Calculated properties

[r2SCAN] tetragonal PtAuZn₂ [#139]: average Pt Bader charge = -0.73 e, average Au Bader charge = -0.50 e, average Zn Bader charge = 0.62 e
[r2SCAN+rVV10] Ba6Ga2NF [Fm-3m]: average Ba Bader charge = 1.09 e, average Ga Bader charge = -1.90 e, average N Bader charge = -1.86 e, average F Bader charge = -0.90 e
[r2SCAN] Li2PdAuCd4 [P4/mmm]: average Li Bader charge = 0.86 e, average Pd Bader charge = -0.80 e, average Au Bader charge = -1.02 e, average Cd Bader charge = 0.02 e
[r2SCAN] trigonal V₂Fe₄Al₃ [#164]: average V Bader charge = 0.80 e, average Fe Bader charge = -1.30 e, average Al Bader charge = 1.20 e
[r2SCAN+rVV10] hexagonal Rb₂KBi [#194]: average Rb Bader charge = 0.66 e, average K Bader charge = 0.69 e, average Bi Bader charge = -2.02 e
[r2SCAN+rVV10] monoclinic Tl₄OSe [#11]: average Tl Bader charge = 0.51 e, average O Bader charge = -1.17 e, average Se Bader charge = -0.89 e
[r2SCAN] tetragonal La₄Mg₃Al [#123]: average La Bader charge = 0.77 e, average Mg Bader charge = -0.56 e, average Al Bader charge = -1.42 e
[r2SCAN+U+rVV10] monoclinic Tl₂SrFeCl₆ [#14]: average Tl Bader charge = 0.76 e, average Sr Bader charge = 1.62 e, average Fe Bader charge = 1.39 e, average Cl Bader charge = -0.75 e
[r2SCAN] monoclinic Ag₆Zn₃In [#11]: average Ag Bader charge = -0.21 e, average Zn Bader charge = 0.31 e, average In Bader charge = 0.34 e
[r2SCAN] orthorhombic TiNbMn [#74]: average Ti Bader charge = 1.14 e, average Nb Bader charge = -0.29 e, average Mn Bader charge = -0.85 e
[r2SCAN+rVV10] tetragonal Ba₂IrPdN [#123]: average Ba Bader charge = 1.27 e, average Ir Bader charge = -0.18 e, average Pd Bader charge = -1.10 e, average N Bader charge = -1.27 e
[r2SCAN] orthorhombic SrCa₂Ga [#62]: average Sr Bader charge = 1.10 e, average Ca Bader charge = 1.04 e, average Ga Bader charge = -3.18 e
[r2SCAN] L12 ScPd3 [Pm-3m]: average Sc Bader charge = 1.66 e, average Pd Bader charge = -0.55 e
[r2SCAN] Y2Co3Si [P63/mmc]: average Y Bader charge = 1.50 e, average Co Bader charge = -0.63 e, average Si Bader charge = -1.10 e
[r2SCAN+U] orthorhombic Ac₃WO₇ [#63]: average Ac Bader charge = 2.27 e, average W Bader charge = 2.87 e, average O Bader charge = -1.38 e
[r2SCAN] monoclinic CoRh₆Ga [#12]: average Co Bader charge = 0.47 e, average Rh Bader charge = -0.19 e, average Ga Bader charge = 0.65 e